Computed values

compound & symmetry & case & functional & remark & result & measured \\
\hline
Ga$_{2}$GeTe (110) & I$\bar{4}$2d & d$_{slab}$ = 8.4 Å & HISS & - & calculated electronic band gap 1.36 eV & - \\
ordered LiBr$_{0.5}$I$_{0.5}$ (110) & I$\bar{4}$2d & d$_{slab}$ = 6.4 Å & LDA & doubtful: it includes the strain energy of another functional's geometry & E$_{surf}$ 0.23 J/m2 & - \\
kusachiite (Bi$_{2}$CuO$_{4}$) & - & - & N12 & not the ground state & maximum local spin moment 0.496 μ_B & ordered moment = 0.63 μB (for Cu, very low temperature) \\
La$_{2}$OSe$_{2}$ (110) & Cmc2$_{1}$ & d$_{slab}$ = 4.0 Å & HISS & - & calculated electronic band gap 2.81 eV & - \\
W & - & - & r2SCAN & - & DOS within ~0.4 eV of E$_{F}$ 0.473 states/eV per atom & - \\
WTiSn$_{2}$S$_{8}$ & C2/m & neutral missing S atom (next to 2 Sn and 1 Ti), 24-atom supercell, elemental reference states & HSE06 & doubtful: it includes the strain energy of another functional's geometry & ΔE$_{f}$ 0.42 eV & - \\
CsMgH$_{3}$ & R$\bar{3}$m & - & AM05 & doubtful: it includes the strain energy of another functional's geometry & formation enthalpy -0.20 eV atom⁻¹ & - \\
Pb$_{4}$Sn$_{4}$S$_{2}$Te$_{5}$Se & P2/m & - & HSE06 & - & calculated electronic band gap 0.32 eV & - \\
Ti$_{3}$Ir$_{2}$Zn$_{3}$ & P$\bar{6}$2m & neutral antisite Zn on the Ti sublattice, 24 atoms per supercell & HSEsol & - & DOS within ~0.4 eV of E$_{F}$ 0.454 states/eV per atom & - \\
Pd12Au3Sb & P4/mmm & - & PBEsol & - & DOS within ~0.4 eV of E$_{F}$ 1.084 states/eV per atom & - \\
W$_{2}$TiMoS$_{8}$ & P3m1 & - & rVV10 & - & DOS within ~0.4 eV of E$_{F}$ 0.161 states/eV per atom & - \\
B27 TiSi (110) & - & d$_{slab}$ = 9.5 Å & vdW-DF-cx & - & vacuum work function 3.93 eV & - \\